At the HSE06@PBE level, Hf3ZrO8 (space group Amm2, No. 38) (+1.5% isotropic strain within the (010) plane) shows a theoretical band gap of 6.37 eV.
According to HSE06@PBE, PbZn3Se2Te2 (space group Cm) has a theoretical band gap of 1.46 eV.
According to DFT-PBE, Nb2AsP (space group Imm2) (+2% uniaxial strain along [001], other dimensions held) has a theoretical band gap of 0.00 eV.
At the DFT (r2SCAN) level, ScPb2TaS6 (space group Fm-3m) shows a theoretical band gap of 0.43 eV.
At the HSE06@PBE level, W2MoO9 (space group Cmmm) shows a theoretical band gap of 1.78 eV.
According to DFT (r2SCAN), a sheet of GeBi2Te4 has a theoretical band gap of 0.73 eV.
At the DFT (LDA) level, zincite (ZnO) (under biaxial strain of +1.5% in the (0001) plane, other dimensions fixed) shows a theoretical band gap of 0.71 eV. Experimentally, unstrained ZnO (P63mc) has a band gap of 3.3 eV (298 K).
According to rev-vdW-DF2, CrPtSe4 (space group P2/m, No. 10) has a theoretical band gap of 0.00 eV.